Computed values

| compound | space group | system | theory | remark | result |
|---|---|---|---|---|---|
| pristine surface of amorphous Al2O3 | - | C atom (bonded to H and 2 C; one of 5 alike) of intact adsorbed aniline, coverage = 0.90/nm2 | PBEsol ΔSCF on r2SCAN+rVV10 geometries | not checked against measurements; one small patch, and a learned potential made the glass | C 1s BE shift vs. C bound to H and 2 C in aniline vapor, averaged over 5 such atoms 0.85 eV |
| α-cristobalite SiO2(101) with 4.9 single silanols per nm² | - | C atom (in a molecule with no bond to the surface; bonded to H, 2 C and Co; one of 5 alike) of intact adsorbed CoCp(CO)2, coverage 0.61 per nm² | HSE06 ΔSCF on r2SCAN+rVV10 geometries | not checked against measurements | core-level C 1s binding-energy shift (relative to C bonded to H, 2 C and Co in gaseous CoCp(CO)2) 0.04 eV |
| hydroxylated monoclinic HfO2 (-111) facet with 2.3 terminal OH and 2.3 μ-OH groups per nm² | - | C atom (in C12H15HfO; bonded to 3 C and Hf; one of 2 alike) of the adsorbed product of the step O-Hf(MeCp)2(OMe)* + H2O → O-Hf(MeCp)2(OH)* + MeOH (earlier: Hf(MeCp)2Me(OMe) binds at O-H and loses Me as CH4), coverage = 0.76/nm2 | HSE06 ΔSCF on r2SCAN+rVV10 geometries | not checked against measurements; the product may have lower forms | core-level C 1s binding-energy shift (relative to C bonded to 3 C and Hf in gaseous Hf(MeCp)2Me(OMe)) -0.10 eV |
| AlN(0001), with three F for every four top Al atoms | - | C atom (bonded to H, N and C; C-N 1.35 Å, C-C 1.37 Å) of intact adsorbed pyridine, coverage 1.00 per nm² | HSE06 ΔSCF on r2SCAN+rVV10 geometries | not checked against measurements; the slab has an unscreened polarization field; a bond of the surface opens | C 1s CLS vs. C bound to H, N and another C in gas-phase C5H5N 0.55 eV |
| bare monoclinic-phase ZrO2 (-111) substrate | - | C atom (in C2F3O2; bonded to 3 F and C) of reacted CF3COOH (split into C2F3O2 (on Zr) and H (on O)), coverage = 0.75/nm2 | PBEsol ΔSCF on r2SCAN+rVV10 geometries | not checked against measurements; other products may be lower | C 1s core-level shift with respect to C bound to 3 F and another C in gaseous CF3COOH -1.80 eV |
| 4H-SiC | P63mc | Mg on Si's site next to a vacancy of C, 4H polytype, charge -2, on the C site with 4 Si at 1.88 to 1.90 Å and the Si site with 4 C at 1.88 to 1.89 Å, atom: C with 3 Si at 1.81 to 1.82 Å and 1 Mg at 2.10 Å, 2.1 Å from the defect | PBEsol ΔSCF on r2SCAN geometries | such values missed their lab check | C 1s binding energy shift with respect to the corresponding site in the pristine bulk -1.85 eV; C 1s core-level shift with respect to the site-averaged pristine bulk value -1.87 eV |
| SiO2 on the polar faces of 4H-SiC | - | C atom (bonded to 4 Si at 1.87 to 1.97 Å; 3.1 Å from the defect's centre; 1.3 Å into the 4H-SiC from the interface at the Si face (0001) of 4H-SiC) at a C vacancy (charge +2; 3.8 Å into the 4H-SiC from the interface at the Si face (0001) of 4H-SiC) in a stack | r2SCAN ΔSCF on HSE06 geometries | atoms' shifts narrowly missed their lab check; one small model of the interface | C 1s core-level shift relative to the mean binding energy inside defect-free 4H-SiC 1.13 eV |
| amorphous InGaZnO4 with 6.9 OH per nm² | - | C atom (bonded to 3 H and N; one of 8 alike) of intact adsorbed Ti(NMe2)4, coverage 0.86 per nm² | HSE06 ΔSCF on r2SCAN+rVV10 geometries | not checked against measurements; one small patch, and a learned potential made the glass; the surface is metastable, as it has a lower form | C 1s BE shift, ref. C bonded to 3 H and N in gaseous Ti(NMe2)4, averaged over 8 such atoms -0.37 eV |
| bare β-Si3N4 (0001) surface | - | C atom (in CH3; bonded to 3 H, and to Si of the surface) of the adsorbed product of the step AlMe2(OiPr) → AlMe(OiPr)* + Me*, coverage = 0.67/nm2 | PBEsol ΔSCF on r2SCAN+rVV10 geometries | not checked against measurements; the surface is metastable, as it has a lower form; the product may have lower forms | C 1s core-electron binding energy shift (ΔCEBE) relative to C attached to 3 H and Al in an isolated (CH3)2AlOCH(CH3)2 molecule -0.60 eV |
| bare Cu(111) | - | C atom (in C2H5; bonded to 2 H and C, and to 2 Cu of the surface) of the adsorbed product of the step ZnEt* → Zn* + Et* (earlier: ZnEt2 dissociates at its bond to Et), coverage 1.14 per nm² | PBEsol ΔSCF on r2SCAN+rVV10 geometries | not checked against measurements; the product may have lower forms | C 1s core-level shift vs. C bonded to 3 H and C in gaseous DEZ (adsorbate-free surface work function added) -1.84 eV |
| clean (110) surface of molybdenum | - | C atom (in C8H20N2Si; bonded to 3 H and C; 3.1 Å above the adsorbate-free surface's top heavy atom; one of 2 alike) of reacted SiH2(NEt2)2 (split into C8H21N2Si (on Mo) and H (on Mo)), coverage = 0.65/nm2 | r2SCAN ΔSCF on r2SCAN+rVV10 geometries | not checked against measurements; other products may be lower | core-level C 1s binding-energy shift (relative to C bonded to 3 H and C in gaseous SiH2(NEt2)2, after adding the adsorbate-free surface's work function) -0.90 eV; initial-state part of the C 1s shift (relative to C bonded to 3 H and C in gaseous SiH2(NEt2)2, after adding the adsorbate-free surface's work function) 1.55 eV; final-state (screening) part of the C 1s shift (relative to C bonded to 3 H and C in gaseous SiH2(NEt2)2, after adding the adsorbate-free surface's work function) -2.45 eV |
| (0001)-oriented wurtzite-phase ZnO, surface-hydroxylated to 5.6 bridging OH groups/nm² | - | C atom (in C2H6Al; bonded to 3 H and Al; C-Al 1.96 Å) of reacted AlMe3 (split into C2H6Al (on O) and CH3 (on Zn)), coverage = 0.92/nm2 | r2SCAN ΔSCF on r2SCAN+rVV10 geometries | not checked against measurements; the slab has an unscreened polarization field; other products may be lower | chemical shift of the carbon 1s binding energy relative to carbon bound to 3 H and Al in vapour-phase trimethylaluminium -3.02 eV; initial-state C 1s binding-energy shift vs. C bound to 3 H and Al in gas-phase trimethylaluminum -2.11 eV; relaxation part of the C 1s core-level binding-energy shift relative to C with 3 H and Al neighbors in isolated gas-phase trimethylaluminum -0.91 eV |